Compound  Symmetry  Case  Functional  Remark  Result
Au$_2$SnSb (11$\bar{2}$0) surface  R$\bar{3}$m  film thickness 6.1 Å  DFT (PBEsol)  -  electronic DOS in a window of about ±0.2 eV centered on the Fermi energy 0.530 states/eV per atom
Ag$_8$Ge (100) surface  I4/mmm  film thickness 17.2 Å  BEEF-vdW  -  electronic DOS in a window of about ±0.2 eV centered on the Fermi energy 0.299 states/eV per atom
BaIrAs$_2$  Cmcm  -  SOGGA  -  electronic DOS in a window of about ±0.2 eV centered on the Fermi energy 0.433 states/eV per atom
WAg (110) surface  Cmme  film thickness 10.3 Å  WC  -  electronic DOS in a window of about ±0.2 eV centered on the Fermi energy 0.590 states/eV per atom
Nb$_5$Te (010) surface  Cmmm  film thickness 20.6 Å  hybrid DFT (HSE06)  -  electronic DOS in a window of about ±0.2 eV centered on the Fermi energy 0.633 states/eV per atom
AlB2  -  (11-20) film, about 8 Å thick, with Sc for the outermost Al  MS-PBEl  -  electronic DOS in a window of about ±0.2 eV centered on the Fermi energy 0.227 states/eV per atom
IrCoPtAl (110) surface  P4mm  film thickness 7.8 Å  DFT (PBEsol)  -  electronic DOS in a window of about ±0.2 eV centered on the Fermi energy 0.965 states/eV per atom; spin polarization ratio near the Fermi energy -45.40 %; maximum local spin moment 1.985 Bohr magnetons
HfZr$_3$Nb  -  (010)-oriented film, ~14 Å thick, indexed on the ordered crystal's axes, outermost Zr replaced by Ti  HSE03  -  electronic DOS in a window of about ±0.2 eV centered on the Fermi energy 1.135 states/eV per atom
Mg$_5$In$_6$Ga (001) surface  Immm  film thickness 20.2 Å  hybrid DFT (HSE06)  doubtful  electronic DOS in a window of about ±0.2 eV centered on the Fermi energy 0.332 states/eV per atom
HfPdSi (10$\bar{1}$0) surface  P$\bar{6}$2m  film thickness 18.9 Å  DFT (PBEsol)  -  electronic DOS in a window of about ±0.2 eV centered on the Fermi energy 0.355 states/eV per atom
BaSr$_2$In$_3$  -  (101)-oriented film, approximately 8 Å thick, {310} in cubic notation, with aluminum replacing the outermost indium  DFT (PBEsol)  -  electronic DOS in a window of about ±0.2 eV centered on the Fermi energy 0.676 states/eV per atom
V4WRu  Cmmm  -  DFT (PBEsol)  -  electronic DOS in a window of about ±0.2 eV centered on the Fermi energy 0.500 states/eV per atom; Voigt–Reuss–Hill shear modulus 114.8 GPa; Hill-averaged Young's modulus 298.4 GPa; polycrystalline Poisson's ratio ν (Hill average) 0.300; aggregate compressional wave velocity V$_P$ 6.291 km s⁻¹; v$_t$ (polycrystal) 3.365 km s⁻¹
Au$_2$Ag$_8$Zn  -  (001)-oriented film, ~12 Å thick, indexed on the ordered crystal's axes, outermost Ag replaced by Cd  HSEsol  -  electronic DOS in a window of about ±0.2 eV centered on the Fermi energy 0.247 states/eV per atom
Hf$_3$Pd$_2$NiGaAl$_2$  -  (010)-oriented film, film thickness ca. 12 Å, Miller–Bravais indices {10-10} in the hexagonal parent, Au substitution at the outermost Pd positions  MGGAC  -  electronic DOS in a window of about ±0.2 eV centered on the Fermi energy 0.502 states/eV per atom
Pd$_2$Ni$_2$AgIn$_5$ (11$\bar{2}$0) surface  P3m1  film thickness 8.8 Å  DFT (PBEsol)  -  electronic DOS in a window of about ±0.2 eV centered on the Fermi energy 0.562 states/eV per atom
Fe$_3$PtNi$_2$  P4/mmm  -  DFT (r2SCAN)  -  electronic DOS in a window of about ±0.2 eV centered on the Fermi energy 0.685 states/eV per atom; spin polarization ratio near the Fermi energy -58.57 %; maximum local spin moment 3.094 Bohr magnetons
Ag$_2$AlTe$_3$ (010) surface  Cc  film thickness 19.9 Å  DFT-LDA  -  electronic DOS in a window of about ±0.2 eV centered on the Fermi energy 0.604 states/eV per atom
Ni$_2$AuIn$_4$  -  (10$\bar{1}$1)-oriented film, film thickness ~7 Å, plane indexed on the ordered lattice  SOGGA  -  electronic DOS in a window of about ±0.2 eV centered on the Fermi energy 0.588 states/eV per atom
ZrCr2Al4  I4/mmm  (101) surface, 11.8 Å film  hybrid DFT (HSE06)  -  electronic DOS in a window of about ±0.2 eV centered on the Fermi energy 0.315 states/eV per atom
TiAu$_2$Zn$_2$ (110) surface  Cmcm  film thickness 8.2 Å  r2SCAN-L  -  electronic DOS in a window of about ±0.2 eV centered on the Fermi energy 0.712 states/eV per atom
Co2Pt2Ni5  C2/m  -  hybrid DFT (HSE06)  -  electronic DOS in a window of about ±0.2 eV centered on the Fermi energy 0.292 states/eV per atom; spin polarization ratio near the Fermi energy -33.12 %; maximum local spin moment 2.222 Bohr magnetons
LaCoAl (010) surface  P2$_1$/c  film thickness 8.8 Å  DFT (PBEsol)  -  electronic DOS in a window of about ±0.2 eV centered on the Fermi energy 0.780 states/eV per atom
Rb2WBr6  Fm-3m  (111) surface, 6.0 Å film  DFT (PBEsol)  -  electronic DOS in a window of about ±0.2 eV centered on the Fermi energy 1.246 states/eV per atom
PdAu$_2$Al$_6$  Immm  -  DFT-LDA  -  electronic DOS in a window of about ±0.2 eV centered on the Fermi energy 0.323 states/eV per atom
NiCu$_2$Sn$_4$ (001) surface  C2/m  film thickness 5.1 Å  DFT (PBEsol)  doubtful  electronic DOS in a window of about ±0.2 eV centered on the Fermi energy 0.363 states/eV per atom
YbNi$_2$Si$_2$ (100) surface  I4/mmm  film thickness 7.8 Å  MS1  doubtful  electronic DOS in a window of about ±0.2 eV centered on the Fermi energy 0.446 states/eV per atom
La$_5$FeAg$_2$ (010) surface  Pbam  film thickness 18.3 Å  DFT (PBEsol)  -  electronic DOS in a window of about ±0.2 eV centered on the Fermi energy 1.108 states/eV per atom
ZrIr$_2$Zn (110) surface  Fm$\bar{3}$m  film thickness 6.6 Å  r2SCAN-L  doubtful  electronic DOS in a window of about ±0.2 eV centered on the Fermi energy 0.613 states/eV per atom
UOs$_2$ (10$\bar{1}$0) surface  P6$_3$/mmc  film thickness 4.7 Å  DFT (r2SCAN)  -  electronic DOS in a window of about ±0.2 eV centered on the Fermi energy 1.601 states/eV per atom
Mg$_2$Sc$_2$Pt$_3$ (10$\bar{1}$1) surface  R$\bar{3}$m  film thickness 11.6 Å  MS1  -  electronic DOS in a window of about ±0.2 eV centered on the Fermi energy 0.498 states/eV per atom
TaMoSi (100) surface  Pnma  film thickness 10.2 Å  DFT (PBEsol)  -  electronic DOS in a window of about ±0.2 eV centered on the Fermi energy 0.746 states/eV per atom
Hf$_2$ZnN  -  (11$\bar{2}$0)-oriented film, ~10 Å thick, indexed on the ordered crystal's axes, outermost Zn replaced by Mn  hybrid DFT (HSE06)  -  electronic DOS in a window of about ±0.2 eV centered on the Fermi energy 0.372 states/eV per atom; spin polarization ratio near the Fermi energy -3.30 %; maximum local spin moment 4.221 Bohr magnetons